Computed values

| compound | case | theory | remark | overall barrier (without zero-point energy) [eV] |
|---|---|---|---|---|
| out-diffusion of oxygen at the (0001) face of ruthenium | initial state: most stable site 2.15–4.3 Å deep, final state: most stable subsurface site down to 2.15 Å, moving atom: the most weakly adsorbed of 3 O per cell (5.2 nm⁻²), others remain adsorbed | r2SCAN+rVV10 on rescaled rev-vdW-DF2 geometries | not checked against measurements | 1.56 |